First-principles data

a TaTi3C4(210) slab in Pm-3m, cubic (outermost layer TiTaC2, subsurface Ti2C2) was studied in r2SCAN, where its work function Φ equals 3.75 eV.
a gamma-molybdenum monocarbide(10-10) slab (outermost layer Mo, subsurface C) was studied in r2SCAN, where its work function Φ equals 5.04 eV. Experimentally, MoC (phase not stated) has a work function of 3.8 eV.
Within r2SCAN, the (112) surface of Ge5Si11 in Cm (ending in Ge3Si5 over Ge2Si6) is found to have a work function Φ of 4.76 eV.
The (001) surface of Ti5Si4 in P41212 (ending in half a plane of Ti over Ti and Si) was studied in r2SCAN, where its work function Φ equals 3.89 eV.
Within r2SCAN, a SnMnSb(010) slab in Fmmm, orthorhombic (outermost layer a half-occupied layer of Sb, subsurface Sn) is found to have a work function Φ of 4.56 eV.
a Ge2AsTe4(20-1) slab in C2/m, monoclinic (outermost layer Te, subsurface Ge) was studied in r²SCAN+rVV10, where its work function Φ equals 4.77 eV.
Within r2SCAN, a Co2UP2(100) slab in P4/nmm, tetragonal (outermost layer Co2UP2, subsurface Co2UP2) is found to have a work function Φ of 4.03 eV.
a Ti3As(110) slab in P42/n, tetragonal (outermost layer Ti, subsurface Ti, TiAs, As, Ti and 2 Ti) was studied in r2SCAN, where its work function Φ equals 3.29 eV.
a Zn2BaSi2(103) slab in I4/mmm, tetragonal (outermost layer Zn, subsurface Si) was studied in r2SCAN, where its work function Φ equals 3.52 eV.
an AlPdNi4P(001) slab in P4/mmm, tetragonal (outermost layer 2 Ni, subsurface P) was studied in r2SCAN, where its work function Φ equals 5.03 eV.
an Al16Ru7Sc6(100) slab in Fm-3m, cubic (outermost layer Sc4Ru3, subsurface 4 Al) was studied in r2SCAN, where its work function Φ equals 3.45 eV.
a NiErB4(100) slab in Pbam, orthorhombic (outermost layer B, subsurface B, ErNiB, B, B, ErNiB, B, B, B and B) was studied in r2SCAN, where its work function Φ equals 4.45 eV.
Within r2SCAN, a PbAu2Ca2(100) slab in P4/mbm, tetragonal (outermost layer a half-occupied layer of Pb, subsurface Au) is found to have a work function Φ of 3.85 eV.
a Sn3Ni4Sb(010) slab in Pmm2, orthorhombic (outermost layer 2 Sn, subsurface 2 Ni) was studied in r2SCAN, where its work function Φ equals 3.92 eV.
a PbHgYb(10-10) slab in P63/mmc, hexagonal (outermost layer HgPb, subsurface 2 Yb) was studied in r2SCAN, where its work function Φ equals 4.21 eV.
Within r2SCAN, the (001) surface of ThAu in Cmcm (ending in ThAu over ThAu) is found to have a work function Φ of 3.31 eV.
Within r2SCAN, a WTa3(001) slab in P4/mmm, tetragonal (outermost layer 2 Ta, subsurface TaW) is found to have a work function Φ of 3.81 eV.
The (001) surface of ZnNi2O4 in I41/a (ending in Zn over 2 O) was studied in r2SCAN, where its work function Φ equals 4.62 eV.
Within r2SCAN, the (10-10) surface of WAl5 in P6322 (ending in WAl3 over WAl3) is found to have a work function Φ of 4.16 eV.
Within r2SCAN, the (101) surface of GdMn4Al8 in I4/mmm (ending in Al over Al and Mn2Al2) is found to have a work function Φ of 4.27 eV.
The (0001) surface of Fe7Co in R-3m (ending in Fe over Co) was studied in r2SCAN, where its work function Φ equals 4.09 eV.
Within r2SCAN, a SnIn3Ag4Ba2(001) slab in P-4m2, tetragonal (outermost layer Ba, subsurface Ag) is found to have a work function Φ of 2.01 eV.
a Rh2SrP2(001) slab in I4/mmm, tetragonal (outermost layer a half-occupied layer of Sr, subsurface P) was studied in r2SCAN, where its work function Φ equals 1.64 eV.
The (100) surface of PdBe5 in F-43m (ending in Be over 2 Be) was studied in r2SCAN, where its work function Φ equals 4.81 eV.